According to r²SCAN+rVV10, a neutral Ti-on-Hf antisite in HfTiC2 (R-3m) (28-atom cell) has a density of states N(E) averaged over approximately EF ± 0.4 eV of 0.137 states/eV per atom.

At the AM05 level, substitutional Nb on the W site (site 2 of 2) in WMoN₂ (P3m1) (1 in every 8 substituted) shows a density of states N(E) averaged over approximately EF ± 0.4 eV of 0.414 states/eV per atom.

At the PBEsol level, substitutional In on the Mo site in MoOSe (P2₁3) (12.5% In doping) shows a density of states N(E) averaged over approximately EF ± 0.4 eV of 0.722 states/eV per atom.

At the r²SCAN level, a neutral Si vacancy defect (site 2 of 4) in ZrTiSi₄ (Amm2) (supercell of 30 atoms) shows a density of states N(E) averaged over approximately EF ± 0.4 eV of 0.279 states/eV per atom.

At the WC level, C15 CsBi₂ (remark: doubtful) shows a density of states N(E) averaged over approximately EF ± 0.4 eV of 0.356 states/eV per atom.

At the r²SCAN level, HfTa2C3 (Immm) shows a density of states N(E) averaged over approximately EF ± 0.4 eV of 0.263 states/eV per atom.

At the PBE+D3(BJ) level, rhodium ditelluride (RhTe₂) (C2/m) shows a density of states N(E) averaged over approximately EF ± 0.4 eV of 0.507 states/eV per atom, a direction-averaged Drude plasma frequency of 5.627 eV and a (ρλ)_avg over directions of 12.05 10⁻¹⁶ Ω m².

At the PBE level, Bi substituting for Se in 1T-PtSe2 (P-3m1) (1 in 18) (remark: doubtful: the average over energy may be far from the value at the Fermi level itself, and can even change the other way) shows a density of states N(E) averaged over approximately EF ± 0.4 eV of 0.272 states/eV per atom.

At the PBE level, a neutral S vacancy defect (site 2 of 4) in NbMo₃S₈ (Pmm2) (supercell of 24 atoms) shows a density of states N(E) averaged over approximately EF ± 0.4 eV of 0.341 states/eV per atom.

According to rev-vdW-DF2, substitutional In in fcc aluminium (3.7% In doping) has a density of states N(E) averaged over approximately EF ± 0.4 eV of 0.422 states/eV per atom.

At the optB88-vdW level, anti-CdI2-type ditantalum carbide shows a density of states N(E) averaged over approximately EF ± 0.4 eV of 0.281 states/eV per atom.

According to PBEsol, Pb substituting for Ti (site 1 of 2) in Zr4Ti4N5 (P-4m2) (1 in 8) has a density of states N(E) averaged over approximately EF ± 0.4 eV of 0.550 states/eV per atom.